{"compound": "KLiTa2O6", "space_group": "Pmm2", "system": "neutral H interstitial, 30-atom cell, from the pure elements", "method": "MACE-MPA-0 (machine-learned potential)", "energy of formation [eV]": 0.12}
{"compound": "MoSSe", "space_group": "P-6m2", "system": "neutral selenium vacancy, 24-atom supercell, referenced to the pure elements", "method": "r²SCAN+rVV10", "energy of formation [eV]": 2.89}
{"compound": "C6Si5Sn", "space_group": "P3m1", "system": "neutral carbon vacancy (site 5 of 6), 48-atom supercell, referenced to the pure elements", "method": "PBEsol", "energy of formation [eV]": 3.70}
{"compound": "tetragonal scheelite bismuth vanadate", "system": "neutral bismuth-on-vanadium antisite, 24-atom supercell, referenced to the pure elements", "method": "LDA", "remark": "doubtful: it includes the strain energy of another functional's geometry", "energy of formation [eV]": 7.32}
{"compound": "ordered Ge0.5Si0.5O2", "space_group": "Pc", "system": "neutral interstitial hydrogen atom, 24-atom supercell, referenced to the pure elements", "method": "MACE-MPA-0 (machine-learned potential)", "energy of formation [eV]": 0.75}
{"compound": "ordered Ga0.4Al0.6", "space_group": "Immm", "system": "neutral aluminum-on-gallium antisite, 35-atom simulation cell, Al-rich chemical potentials", "method": "SevenNet-l3i5 (machine-learned potential)", "remark": "doubtful: it relaxed to a cell whose proportions differ from the given one's by over 8%", "energy of formation [eV]": 0.03}
{"compound": "PdSnZr", "space_group": "F-43m", "system": "neutral tin vacancy, 24-atom supercell, referenced to the pure elements", "method": "MACE-MPA-0+D3(BJ) (machine-learned potential)", "energy of formation [eV]": 4.33}
{"compound": "Ge2HfN8Si3", "space_group": "C2", "system": "neutral silicon vacancy (site 1 of 2), 28-atom supercell, referenced to the pure elements", "method": "PET-OMat-S (machine-learned potential)", "energy of formation [eV]": 6.04}
{"compound": "InAlS3", "space_group": "R3c", "system": "neutral H interstitial, 30-atom cell, from the pure elements", "method": "PET-OMAD-S+D3(BJ) (machine-learned potential)", "energy of formation [eV]": 0.70}
{"compound": "AuBeSb", "space_group": "Cmc21", "system": "neutral beryllium-on-gold antisite, 24-atom supercell, referenced to the pure elements", "method": "MS2", "remark": "doubtful: it includes the strain energy of another functional's geometry", "energy of formation [eV]": 1.36}
{"compound": "MgAl2O4 spinel", "space_group": "Fd-3m", "system": "neutral O vacancy, 28-atom cell, from the pure elements", "method": "MACE-MPA-0 (machine-learned potential)", "energy of formation [eV]": 8.05}
{"compound": "ScGe2SbTe5", "space_group": "P3m1", "system": "neutral Ge vacancy (site 2 of 2), 36-atom cell, from the pure elements", "method": "LDA", "remark": "doubtful", "energy of formation [eV]": 0.47}
{"compound": "Al13Os4", "space_group": "P-1", "system": "neutral osmium-on-aluminum antisite (site 5 of 7), 34-atom simulation cell, Os-rich chemical potentials", "method": "r²SCAN", "energy of formation [eV]": 0.73}
{"compound": "ordered HfSn0.25Ge0.25Si0.5O4", "space_group": "P-4m2", "system": "neutral oxygen vacancy (site 2 of 4), 24-atom supercell, referenced to the pure elements", "method": "r²SCAN", "remark": "doubtful: it includes the strain energy of another functional's geometry", "energy of formation [eV]": 3.80}
{"compound": "Ag2Cl5Na3", "space_group": "Immm", "system": "neutral sodium vacancy (site 1 of 2), 30-atom supercell, referenced to the pure elements", "method": "PBEsol", "energy of formation [eV]": 3.30}
{"compound": "B2Li4Pd3Pt3", "space_group": "P21", "system": "neutral boron vacancy (site 1 of 2), 24-atom supercell, referenced to the pure elements", "method": "PET-OMAD-S (machine-learned potential)", "energy of formation [eV]": 1.10}